Calculated properties

With PBEsol+D3(BJ), we obtain for ZnSiCl$_6$ (space group P3) a direction-averaged hole mass m$_h$ (harmonic mean) of 3.425 m_e.

Calculations on cubic perovskite rubidium zinc fluoride with PBE+D3 (remark: doubtful) yield a direction-averaged hole mass m$_h$ (harmonic mean) of 1.206 m_e.

With PBE, we obtain for Ba$_2$TiSnO$_6$ (space group P4/mmm) (biaxially strained by -2.4% in the (100) plane, cell otherwise fixed) (remark: doubtful) a direction-averaged hole mass m$_h$ (harmonic mean) of 1.178 m_e.

With r2SCAN, we obtain for CaZrO3 (space group Cm) (-2.4% biaxial strain in the (010) plane, other dimensions held) (remark: doubtful) a direction-averaged hole mass m$_h$ (harmonic mean) of 2.880 m_e and an E$_{strained}$ − E$_{unstrained}$ of 15.47 meV atom⁻¹.

With r2SCAN+D3(BJ), we obtain for SrCaTi$_2$O$_6$ (space group I$\bar{4}$2m) (applied [100]–[001] shear of +3%) (remark: doubtful) a direction-averaged hole mass m$_h$ (harmonic mean) of 2.124 m_e.

Calculations on InGa$_2$Al$_3$Sb$_6$ (space group Pm) with LDA yield a direction-averaged hole mass m$_h$ (harmonic mean) of 0.082 m_e.

Calculations on vacancy-ordered layered perovskite cesium bismuth bromide (uniaxial strain ∥ [1$\bar{1}$00]: +4.5%, transverse dimensions constant) with PBE+D4 yield a direction-averaged hole mass m$_h$ (harmonic mean) of 1.129 m_e.

With PBEsol, we obtain for cubic perovskite barium titanium oxide (-1% uniaxial strain parallel to [001]) a direction-averaged hole mass m$_h$ (harmonic mean) of 1.087 m_e, an E$_{strained}$ − E$_{unstrained}$ of 1.102 meV atom⁻¹ and a tension-positive uniaxial stress of -2.868 GPa.

With LDA, we obtain for Al$_2$SeS (space group R3m) a direction-averaged hole mass m$_h$ (harmonic mean) of 0.479 m_e.

With PBE, we obtain for CdSnSTe (space group R3m) (remark: doubtful: the gap is so narrow that the bands may be inverted) a direction-averaged hole mass m$_h$ (harmonic mean) of 0.433 m_e.

Calculations on Sc$_2$Ga$_2$AlN$_5$ (space group C2/m) (same cell size and shape as Sc$_2$In$_2$AlN$_5$) with PBEsol yield a direction-averaged hole mass m$_h$ (harmonic mean) of 0.405 m_e.

Calculations on Pb$_8$SeTe$_7$ (space group C2/m) with r2SCAN (remark: doubtful) yield a direction-averaged hole mass m$_h$ (harmonic mean) of 0.138 m_e.